{"formula": "Ca3Ni2Al2", "sg": "Pbcm", "xc": "r2SCAN", "Ca 3d partial density of states at the Fermi level per eV per Ca atom": 0.34, "Ni 3d partial density of states at the Fermi level per eV per Ni atom": 0.45, "Al 3p partial density of states at the Fermi level per eV per Al atom": 0.88}
{"formula": "Pd4Pt4Ga", "sg": "I4/mmm", "xc": "r2SCAN", "Pd 4d partial density of states at the Fermi level per eV per Pd atom": 0.97, "Pt 5d partial density of states at the Fermi level per eV per Pt atom": 1.13, "Ga 4s partial density of states at the Fermi level per eV per Ga atom": 0.12, "Ga 4p partial density of states at the Fermi level per eV per Ga atom": 0.16}
{"formula": "V₅W₂Al", "sg": "#139", "xc": "r2SCAN", "V 3d partial density of states at the Fermi level per eV per V atom": 0.78, "W 5d partial density of states at the Fermi level per eV per W atom": 0.38, "Al 3p partial density of states at the Fermi level per eV per Al atom": 0.054}
{"formula": "NaCl-type ThSb", "xc": "r2SCAN+rVV10", "Th 6d partial density of states at the Fermi level per eV per Th atom": 0.81, "Th 5f partial density of states at the Fermi level per eV per Th atom": 0.47, "Sb 5s partial density of states at the Fermi level per eV per Sb atom": 0.006, "Sb 5p partial density of states at the Fermi level per eV per Sb atom": 0.099}